FeSb$_{3}$O$_{7}$ (P2$_{1}$, #4); r2SCAN+rVV10; modulus of rigidity 59 GPa; Young's modulus E 146 GPa
Pb$_{4}$Ag (Ccce, #68); r²SCAN; formation enthalpy 0.05 eV per atom
cubic dicalcium germanide, (111) surface plane; r2SCAN+rVV10; ionization potential 2.93 eV
chalcopyrite zinc silicon phosphide; HSE06+D3; formation enthalpy -0.38 eV per atom; vs experiment: formation enthalpy = -123.9 kJ/mol
In$_{2}$La (Imma, #74), (011) surface plane; r²SCAN; surface energy γ 0.73 J/m2
Al$_{2}$Mn$_{3}$Ge (P4/mmm, #123); r²SCAN; net magnetization 0.00 Bohr magnetons per atom
Au$_{2}$Sc (I4/mmm, #139), (110) surface plane; r2SCAN+rVV10; work function 4.32 eV
GaMgCuTe$_{3}$ (Cm, #8); r2SCAN+rVV10; theoretical density 5.15 g/cm^3; signed distance to the hull of all other phases (positive above) 38 meV/atom; cohesive energy 3.27 eV per atom